First-principles data

crystal & space group & case & functional & result \\
\hline
TiBi & P213 & - & r2SCAN & lattice constant a 5.566 Å; density 9.896 g/cm³; mean distance to the nearest neighbour 2.875 Å; mean distance from Bi to its 13 nearest neighbours 3.198 Å \\
intermetallic RuAgSn$_4$ & Fmmm, #69 & substitutional Bi impurity at the Sn site (Bi$_\text{Sn}$), 1 of 16 replaced & r2SCAN & lattice constant a 9.500 Å; lattice constant b 9.529 Å; lattice constant c 11.48 Å; mean distance from the doped site to its 13 nearest neighbours 3.277 Å; change in volume per atom 1.156 % \\
intermetallic Sr$_2$MgBi$_2$ & Cmc2$_1$, #36 & - & HSE06 & lattice constant a 4.870 Å; lattice constant b 18.18 Å; lattice constant c 8.105 Å; density 5.715 g/cm³; mean distance to the nearest neighbour 3.116 Å; shortest distance between two atoms 2.908 Å \\
FeCo2F6 & P-31m & - & PBEsol & lattice constant a 4.938 Å; lattice constant c 4.743 Å \\
Al$_4$N$_3$P & P3m1, #156 & substitutional Se impurity at the P site (Se$_\text{P}$), 1 of 4 replaced & r2SCAN & lattice constant a 3.259 Å; lattice constant c 10.86 Å; mean distance from the doped site to its 4 nearest neighbours 2.405 Å; change in volume per atom 0.392 % \\
Sn3PtS6Te2 & Cm & Al substituting for Sn (next to 4 S and 2 Te), 1 in 12 & r2SCAN & lattice constant a 12.79 Å; lattice constant b 7.650 Å; lattice constant c 7.417 Å; mean distance from the doped site to its 6 nearest neighbours 2.574 Å; change in volume per atom -1.876 % \\
rhombohedral double perovskite TaBiBa$_2$O$_6$ & - & substitutional Pt impurity at the Bi site (Pt$_\text{Bi}$), 1 of 4 replaced & r2SCAN & lattice constant a 6.018 Å; lattice constant c 14.62 Å; mean distance from the doped site to its 6 nearest neighbours 2.206 Å; change in volume per atom -3.110 % \\
GaB$_4$P$_5$ & Imm2, #44 & substitutional Al impurity at the B site (Al$_\text{B}$) (site 1 of 2), 1 of 12 replaced & r2SCAN & lattice constant a 3.366 Å; lattice constant b 17.04 Å; lattice constant c 4.776 Å; mean distance from the doped site to its 4 nearest neighbours 2.274 Å; change in volume per atom 4.193 % \\
intermetallic TiPt$_8$ & I4/mmm, #139 & substitutional Au impurity at the Pt site (Au$_\text{Pt}$) (next to 11 Pt and 1 Ti), 4.17% Au-doped & r2SCAN & lattice constant a 8.370 Å; lattice constant c 3.915 Å; mean distance from the doped site to its 12 nearest neighbours 2.812 Å; change in volume per atom 0.531 % \\
Ba3SrPt2O9 & P-3m1 & Cs substituting for Ba (9-fold site), 1 in 6 & r2SCAN & lattice constant a 5.907 Å; lattice constant c 7.482 Å; mean distance from the doped site to its 9 nearest neighbours 3.037 Å; change in volume per atom 0.948 % \\
4H-niobium diselenide & P$\bar{6}$m2, #187 & substitutional Hf impurity at the Nb site (Hf$_\text{Nb}$) (site 3 of 3), 1 of 12 replaced & r2SCAN+D3(BJ) & lattice constant a 3.476 Å; lattice constant c 25.37 Å; mean distance from the doped site to its 6 nearest neighbours 2.659 Å; change in volume per atom 1.075 % \\
LaRh & P21/m & - & r2SCAN & lattice constant a 3.967 Å; lattice constant b 4.142 Å; lattice constant c 6.080 Å; density 8.503 g/cm³; mean distance to the nearest neighbour 2.912 Å; mean distance from Rh to its 9 nearest neighbours 3.021 Å \\